Computed values

Q: What does rev-vdW-DF2 give for the band of the antisymmetric Hf-Cl stretch of Cl bonded to Hf (mixed with the torsion of OH bonded to Si; one mode per cell) at the reacting site before the step O-HfCl3* + H → O-HfCl2* + HCl (earlier: HfCl4 binds at O-H and loses Cl as HCl) on α-cristobalite SiO<sub>2</sub>(101) surface with 4.9 single silanol groups per nm² (simulation cell of 1.6 nm²)?
A: The mean internuclear distance r of the bonds taking part in the stretch is 2.372 angstrom.

Task: estimate the optB88-vdW//rev-vdW-DF2 result for Ir(cyclo[CCHCHCHCH])(CH2CHCHCH2) adsorbed on Ir(100) (remark: the same calculation in rev-vdW-DF2 missed its lab check; an adsorbate's ring lies on the surface, and has nearly left its metal).
Answer: formation energy with Ir(s), CH<sub>4</sub>(g) and H<sub>2</sub>(g) as reference states 6.45 eV

Task: estimate the HSE06 on r2SCAN geometries result for an In atom (neighbours O at 2.07, 2.13, 2.14, 2.16 and 2.26 Å; nearest metal Zn at 3.09 Å; 3.61 Å from the defect) at interstitial H (charge +1; as a hydroxyl; nearest metals In at 2.5 Å, In at 2.6 Å, Zn at 2.6 Å, In at 2.7 Å and Zn at 2.7 Å) in amorphous In-Ga-Zn oxide (In:Ga:Zn = 5:1:3) (remark: such values missed their lab check, which had only other elements; a learned potential made the glass).
Answer: ¹¹⁵In nuclear quadrupole coupling constant (C_Q) 282 MHz and EFG asymmetry parameter η 0.80

Task: estimate the binary-encounter-Bethe (BEB) theory on G0W0 levels//ωB97X-D3(BJ) result for gaseous Pd(OAc) (name: (acetato)palladium) (remark: not checked against measurements).
Answer: total electron-impact ionization cross section at the peak 15.1 Å² and electron energy E<sub>max</sub> at peak ionization cross section 84 eV

Task: estimate the HSE06-D3(BJ)//r2SCAN+rVV10 result for the reaction O-H* + O-Zr(OH)3* → (O)2Zr(OH)2* + H2O (condensation; following O-H* + ZrCl4 → O-ZrCl3* + HCl and then O-ZrCl3* + H2O → O-ZrCl2(OH)* + HCl and then O-ZrCl2(OH)* + H2O → O-ZrCl(OH)2* + HCl and then O-ZrCl(OH)2* + H2O → O-Zr(OH)3* + HCl; the grafted Zr is bonded to one O and two OH of the surface) on hydroxylated α-Al<sub>2</sub>O<sub>3</sub>(0001) (15.3 bridging OH nm⁻²) (simulation cell of area 1.37 nm²) (remark: not checked against measurements).
Answer: energy of the separated products relative to the initial state 1.32 eV, reaction energy to separated products at the most favourable site found 1.00 eV, ΔE<sub>rxn</sub> to the adsorbed products, prior to product desorption 0.33 eV and desorption energy E<sub>des</sub> of the gaseous product 0.98 eV

Q: What does r2SCAN molecular dynamics give for the recoil ejection of N from the surface of AlN(0001) with 0.75 ML OH and 0.25 ML H<sub>2</sub>O on top Al sites (16.32 eV N recoil perpendicular to and away from the surface, site 2.87 Å below the outermost atom, 4 N–Al surface bonds, cell area 1.00 nm², 0 K, one run)?
A: The maximum restoring force F<sub>max</sub> on N is 10.55 eV/Å, the outward normal displacement of N at peak force is 1.51 angstrom, the polar ejection angle θ as the N clears the surface is 18 deg, the kinetic energy of the outgoing nitrogen atom transverse to the surface normal as it comes free is 0.15 eV, the kinetic energy in the slab upon escape of the nitrogen atom is 1.57 eV and the max atomic displacement (slab atoms, at the time of N escape) is 1.13 angstrom.

Q: What does r2SCAN ΔSCF on r2SCAN+rVV10 geometries give for a surface Mo atom (bonded to 10 Mo, and to 2 C of the adsorbate; level with the adsorbate-free surface's top heavy atom) beside intact adsorbed CoCp2 on clean Mo(110) surface (adsorbate coverage of 0.89 per nm²) (remark: its lab check passed, but had no case like this; partly dissociated, with a bond stretched by over 18%)?
A: The E<sub>B</sub>(Mo 3d5/2) (E<sub>F</sub> = 0, calibrated to one experimental line) is 227.77 eV, the molybdenum 3d5/2 core-electron binding energy shift (ΔCEBE) from the same level in the substrate is -0.12 eV, the initial-state component of the Mo 3d5/2 binding energy shift with respect to the substrate line is -0.02 eV and the ΔBE_final(Mo 3d5/2) vs. substrate peak is -0.10 eV.

Task: estimate the transition-state theory with Eckart tunneling on PBE0-D3(BJ)//ωB97X-D3(BJ) result for MoO<sub>2</sub>F<sub>2</sub>(g) + HN(CH<sub>3</sub>)<sub>2</sub>(g) → MoO<sub>2</sub>(N(CH<sub>3</sub>)<sub>2</sub>)F(g) + HF(g) (remark: the same calculation in ωB97M-V missed its lab check on rates).
Answer: log₁₀ of the rate coefficient in cm³ molecule⁻¹ s⁻¹ at 100 °C in the high-pressure limit -17.4, log₁₀ of the rate coefficient in cm³ molecule⁻¹ s⁻¹ at 200 °C in the high-pressure limit -16.8, log₁₀ of the rate coefficient in cm³ molecule⁻¹ s⁻¹ at 300 °C in the high-pressure limit -16.3 and log₁₀ of the rate coefficient in cm³ molecule⁻¹ s⁻¹ at 400 °C in the high-pressure limit -16.0